DFT results

With DFT-r2SCAN, we obtain for GaIn<sub>4</sub>As<sub>2</sub>Sb<sub>3</sub> (I-4m2) an a-axis length of 4.454 Å and a cell parameter along the c axis of 31.41 Å. With MACE-MPA-0 (machine-learned potential), we obtain for Cu<sub>3</sub>Co<sub>3</sub>Pt<sub>2</sub> (C222) a Hill-averaged shear modulus G<sub>H</sub> of 72.32 GPa, a Young's modulus E in the Hill approximation of 190.5 GPa, an ω<sub>max</sub>(Γ) of the simulation cell of 233.6 1/cm, a Voigt-Reuss-Hill Poisson ratio ν<sub>VRH</sub> of 0.317, a polycrystalline longitudinal sound velocity of 4.647 km/s and a S-wave velocity of the polycrystalline material of 2.405 km/s. Calculations on substitutional Cu on the Rh site in BiInRh (F-43m) (site fraction 1/8) with DFT-PBEsol yield a DOS within ~0.4 eV of E<sub>F</sub> of 0.428 states/eV per atom. Calculations on substitutional Pt on the vanadium site in tetragonal lanthanum vanadate (12.5% Pt-doped) with optB88-vdW yield a total spin magnetic moment of the cell of 1 μ_B and a largest single-site spin moment (m<sub>max</sub>) of 0.427 μ_B. With DFT-PBEsol, we obtain for HfTa4Nb5 (P4/mmm) a lowest ω<sub>opt</sub>(Γ) (< 0 if imaginary) of 33.07 1/cm. Calculations on a neutral Ge-on-Mg antisite in CoRuMgGe (F-43m) (supercell size: 32 atoms) with HISS yield a DOS within ~0.4 eV of E<sub>F</sub> of 0.191 states/eV per atom. Calculations on Ag3PSe4 (Pmn21) with DFT-HSE06 yield a calculated largest spacing between adjacent energy levels near the Fermi level of 1.446 eV and a calculated gap between the highest occupied and lowest unoccupied levels of 1.446 eV. Calculations on a neutral Zn vacancy defect (13-fold site) in Zn<sub>4</sub>CuAu<sub>2</sub> (R-3m) (28-atom supercell, referenced to the pure elements) with r2SCAN+SOC yield a formation energy of 0.90 eV.